Calculated properties

SnSe5 (C2/m), (100) surface, ending in 2 Se over SnSe, from the bulk band edges
functional: HSE06
ionization energy: 6.0 eV

silicon carbide (F-43m), vacancy-assisted diffusion of substitutional bismuth on silicon sites, 3C, neutral charge state, unpaired electrons: 1
functional: HSE06
remark: The lowest form's or the saddle's largest moves, in the smaller cell and then in HSE06, add up to over 0.8 Å, so HSE06's value is less sure
3D migration barrier: 5.66 eV
energy of the highest-lying transition state in which the impurity atom moves: 4.75 eV

NaCl-type yttrium bismuthide, (100) facet, terminated by YBi over YBi
functional: r2SCAN+rVV10
vacuum work function: 4.0 eV

AlRhFeTi (F-43m), substitutional carbon on the aluminum site, in the growth that favours it most
functional: r2SCAN with HSE06 band edges
remark: further charges may be stable
E_f(q = +1, E_F = E_VBM): 5.45 eV

RhV2C (P6_3/mmc)
functional: r²SCAN
nearest-neighbour bond length d(V–C): 2.00 angstrom
nearest-neighbour bond length d(V–Rh): 2.66 angstrom

actinium chloride (P6_3/m), substitutional dysprosium on the actinium site
functional: r2SCAN+rVV10 with HSE06 band edges
luminescence band width at 300 K for capture of an electron by the defect with charge +1: 0.72 eV

WYN3 (C2/c), substitutional magnesium on the yttrium site, site 4e at 0 0.09 0.25
functional: HSE06
(0/+1) defect level below the bottom of the conduction band: 3.03 eV
(−1/0) defect level below the bottom of the conduction band: 3.03 eV

CuAu-ordered GaSb0.5As0.5 (P-4m2), antisite arsenic on the gallium sublattice
functional: r2SCAN+rVV10 with HSE06 band edges
remark: further charges may be stable
zero-phonon line for electron capture in charge state +1: 0.40 eV
d_FC (electron capture, initial charge state +1): 0.17 eV
mean energy of the phonons coupled to electron capture by a center of charge +1: 18 meV
Huang–Rhys factor S (lower bound, electron capture, q = +1): 9.4
classical ΔE_b for nonradiative electron capture at charge +1: 0.08 eV
emission peak energy for radiative electron capture in charge state +1: 0.23 eV

Sc8As4S3 (C2/m), (001) surface, ending in Sc4As3 over Sc4AsS3 and, on the other side, ending in Sc4AsS3 over Sc4As3
functional: r²SCAN
mean surface energy γ: 0.69 J m-2
average tensile surface stress (τ_11 + τ_22)/2: 1.7 N/m

AlY5 (P4/mmm), (100) facet, terminated by a half layer of Y2Al over 3 Y
functional: r²SCAN
local magnetic moment of the topmost Y atoms: 0.03 μ_B

C6H12CaMnO12 (C2/c), (10-1) facet, terminated by H (out of 3 H) over 2 H (out of 3 H) and C
functional: r2SCAN+U+rVV10
displacement of surface hydrogen atoms away from the middle of the slab: -0.11 angstrom

CdRb2O2 (Pbcn), neutral vacant oxygen site, O-rich
functional: r²SCAN
ΔE_f: 3.5 eV